Calculated properties

GGA-PBEsol predicts that K2Na2OBr2 [I4/mmm] (remark: doubtful) has a one-third of the trace of the high-frequency dielectric tensor of 2.852 and a directionally averaged long-wavelength refractive index of 1.689.
GGA-PBEsol gives YInSe3 [R3c] (remark: doubtful) a one-third of the trace of the high-frequency dielectric tensor of 10.01 and a directionally averaged long-wavelength refractive index of 3.164.
GGA-PBEsol predicts that NaLiPbGeCl6 [R3] has a one-third of the trace of the high-frequency dielectric tensor of 3.900, a directionally averaged long-wavelength refractive index of 1.975 and a birefringence (ne − no) of 0.001.
GGA-PBEsol gives AgZnPSO3 [P1] a one-third of the trace of the high-frequency dielectric tensor of 4.030 and a directionally averaged long-wavelength refractive index of 2.007.
GGA-PBEsol gives CsRb2Au3SbAs [R3m] (remark: doubtful) a one-third of the trace of the high-frequency dielectric tensor of 8.585 and a directionally averaged long-wavelength refractive index of 2.930.
GGA-PBEsol predicts that Mg3HgTeSe3 [R3m] (remark: doubtful) has a one-third of the trace of the high-frequency dielectric tensor of 6.571 and a directionally averaged long-wavelength refractive index of 2.563.
r2SCAN+D4 gives Si2S3Se [Cm] a one-third of the trace of the high-frequency dielectric tensor of 4.036 and a directionally averaged long-wavelength refractive index of 2.009.
LDA gives InGa3Al2N6 [P31m] a one-third of the trace of the high-frequency dielectric tensor of 5.595, a directionally averaged long-wavelength refractive index of 2.365 and a birefringence (ne − no) of 0.030.
GGA-PBEsol predicts that B6P [R-3m] has a one-third of the trace of the high-frequency dielectric tensor of 7.626, a directionally averaged long-wavelength refractive index of 2.762 and a birefringence (ne − no) of 0.001. When it is measured, the refractive index is 2.8 (at 589 nm, in the basal plane, 300 K).
HLE16 gives Cs2TlAs [Amm2] (remark: doubtful) a one-third of the trace of the high-frequency dielectric tensor of 6.609 and a directionally averaged long-wavelength refractive index of 2.571.
LDA gives Mg2AgAlS4 [I-42m] a one-third of the trace of the high-frequency dielectric tensor of 4.986, a directionally averaged long-wavelength refractive index of 2.233 and a birefringence (ne − no) of -0.070.
GGA-PBEsol gives Na2LaSbTe2S2 [P2/m] a one-third of the trace of the high-frequency dielectric tensor of 9.030 and a directionally averaged long-wavelength refractive index of 3.005.
AM05 predicts that ZnSnO3 [R32] has a one-third of the trace of the high-frequency dielectric tensor of 4.585 and a directionally averaged long-wavelength refractive index of 2.141.
r²SCAN gives RbKZrCl6 [I-4] a one-third of the trace of the high-frequency dielectric tensor of 2.798, a directionally averaged long-wavelength refractive index of 1.673 and a birefringence (ne − no) of -0.003.
r2SCAN+D3(BJ) predicts that Zn6SiGe2O12 [P1] has a one-third of the trace of the high-frequency dielectric tensor of 3.179 and a directionally averaged long-wavelength refractive index of 1.783.
GGA-PBEsol predicts that Al2SiSe [I-42d] (remark: doubtful) has a one-third of the trace of the high-frequency dielectric tensor of 10.58 and a directionally averaged long-wavelength refractive index of 3.253.
GGA-PBEsol gives Ca4Bi2AsPO12 [Cm] a one-third of the trace of the high-frequency dielectric tensor of 3.770 and a directionally averaged long-wavelength refractive index of 1.942.
GGA-PBEsol predicts that Zn3As2O6 [P2_1/c] has a one-third of the trace of the high-frequency dielectric tensor of 3.493 and a directionally averaged long-wavelength refractive index of 1.869. As measured, Zn3As2O6 (reinerite, Pbam) has a refractive index of 1.79 (at 589 nm, middle principal value).
GGA-PBEsol gives KNaSrCaBr6 [R3] a one-third of the trace of the high-frequency dielectric tensor of 2.936, a directionally averaged long-wavelength refractive index of 1.714 and a birefringence (ne − no) of -0.001.
GGA-PBEsol predicts that BaAl3GaO7 [P6_3] has a one-third of the trace of the high-frequency dielectric tensor of 3.393, a directionally averaged long-wavelength refractive index of 1.842 and a birefringence (ne − no) of 0.025.
GGA-PBEsol gives Cs2SnF6 [Fm-3m] a one-third of the trace of the high-frequency dielectric tensor of 2.134, a directionally averaged long-wavelength refractive index of 1.461 and a birefringence (ne − no) of 0.000.
LDA predicts that zinc-blende CdS (remark: doubtful) has a one-third of the trace of the high-frequency dielectric tensor of 6.854 and a directionally averaged long-wavelength refractive index of 2.618. In experiments on it, the electronic permittivity is 5.27 (zincblende) and the refractive index is 2.5 (hawleyite, at 589 nm).
GGA-PBEsol predicts that YScAlInN4 [P2/m] has a one-third of the trace of the high-frequency dielectric tensor of 8.532 and a directionally averaged long-wavelength refractive index of 2.921.
SG4 gives CdSnO3 [P2_1/m] (remark: doubtful) a one-third of the trace of the high-frequency dielectric tensor of 4.463 and a directionally averaged long-wavelength refractive index of 2.112.